Simulation summary

crystal; space group; case; theory; ionization energy [eV]
Mg4Nb2O9; P-3c1; (0001) surface; DFT (r2SCAN); 5.70